Calculated properties

crystal  system  theory  minimum Ni-Ni bond length between adsorbate and surface [Å]  nearest surface Ni distance from adsorbate C [Å]  length of the longest C-C bond within the adsorbed species [Å]  largest Ni-C bond length inside the adsorbate [Å]
Ni(CH2CHCH2)Cp adsorbed on Ni-terminated δ-Ni2Si(100) (axes b < a < c) precovered with 22.9 Ni per nm²  lateral cell area: 1.05 nm²  rev-vdW-DF2  2.33  2.02  1.49  2.18